First-principles data

Formula & Case & Theory & Remark & Result \\
\hline
an extra Ti atom in amorphous W50Si20N30 & relaxed from the largest voids, mean over sites & r2SCAN & a learned potential made the glass & Q$_{B}$(Ti), relaxed site 1.49 e; V$_{Bader}$(Ti) at the energy minimum 8.7 Å^3; μ(Ti) at the equilibrium site 0 Bohr magnetons; equilibrium distance between Ti and the closest atom 2.02 Å \\
Al$_{0.75}$Sc$_{0.25}$N in the zinc blende structure with P on 4.17% of anion sites & stress-free, one quasi-random Al36Sc12P2N46 cell & r²SCAN+rVV10 & - & Al effective coordination number 3.8; d$_{mean}$(Al), bond length 1.912 Å; Sc effective coordination number 4.0; d$_{mean}$(Sc), bond length 2.080 Å; N effective coordination number 3.8; d$_{mean}$(N), bond length 1.937 Å \\
cubic SrTiO3 (Pm-3m) with Ta on 12.5% of the Ti sites (2.1×10²¹ cm⁻³) & periodic array of neutral dopants, at the undoped r2SCAN lattice, no spin-orbit coupling & HSE06 on r²SCAN geometries & this method missed its lab check; forms that distort the whole host were lower & calculated ΔE$_{g}$ on doping (host-like band edges) 0.181 eV \\
β-Ga$_{2}$O$_{3}$ & beryllium incorporated on the gallium sublattice paired with carbon incorporated on the oxygen sublattice (BeGa–CO), charge +1, at a 4-fold site of Ga, 4-fold site of Ga and a 3-fold site of O, C1 symmetry, local vibrational mode: the highest of 3, mainly a stretch of O-C & HSE06 at r²SCAN's lattice & its lab check passed, but had no case like this & harm. freq. 1497 1/cm \\